tetragonal intermetallic Y4RuIr3 (space group I4/mmm) was studied in r2SCAN, where its ΔEf equals -0.74 eV per atom.

monoclinic C2H6TeI2 (space group C2/c) was studied in r2SCAN+rVV10, where its ΔEf equals -0.15 eV per atom.

Within r2SCAN+U, Co2Ti3V(PO4)6 (space group P1) is found to have a ΔEf of -2.60 eV per atom.

CsNaGe2 (space group P21/c) was studied in r2SCAN, where its ΔEf equals -0.28 eV per atom.

Within r2SCAN, BeS (space group P42/mnm) is found to have a ΔEf of -1.16 eV per atom. In experiments on BeS (F-43m), the formation enthalpy is -233.9 kJ/mol (298 K).

Zr3Fe8Si (space group R3m) was studied in r2SCAN, where its ΔEf equals -0.16 eV per atom.

orthorhombic intermetallic Nb2Co7 (space group Fmmm) was studied in r2SCAN, where its ΔEf equals -0.05 eV per atom.

Within r2SCAN, Ta3Nb4Co6 (space group R-3m) is found to have a ΔEf of -0.11 eV per atom.

Within r2SCAN, orthorhombic intermetallic Ta6VMn5 (space group Cmmm) is found to have a ΔEf of -0.09 eV per atom.

rhombohedral intermetallic La2Mg12Ag5 (space group R-3m) was studied in r2SCAN, where its ΔEf equals -0.16 eV per atom.

cubic cesium silver actinium chloride Cs2AgAcCl6 (space group Fm-3m) was studied in r2SCAN+rVV10, where its ΔEf equals -2.22 eV per atom.

monoclinic strontium lead cadmium chloride SrPb2CdCl8 (space group P2/m) was studied in r2SCAN+rVV10, where its ΔEf equals -1.75 eV per atom.